Compound & System & Theory & Remark & IR intensity per cell with the field normal to the surface [km/mol] \\
\hline
(001) face of silicon (2×1 structure, rest of the surface covered with H) & band of the antisymmetric B-H stretch of BH2 bonded to Ge and Si (one mode per cell) at the reacting site after the step B2H6(g) → BH3* + BH3(g) (at the two atoms of one dimer (bare Si and bare Ge)), 2.4 nm² cell & r²SCAN+rVV10 & not checked against measurements; this method's intensities are noisy on Si and Ge, and weak ones by twofold or more; the product may have lower forms & 0.0 \\
α-cristobalite SiO2(101) with 4.9 single silanols per nm² & band of the antisymmetric C-H stretch of CH2 bonded to C and N (the lower in wavenumber of 2 such; one mode per cell) at the reacting site after the step O-H* + Hf(NEtMe)4 → O-Hf(NEtMe)3* + HNEtMe, 1.6 nm² cell & r²SCAN+rVV10 & not checked against measurements; the product may have lower forms & 7.1 \\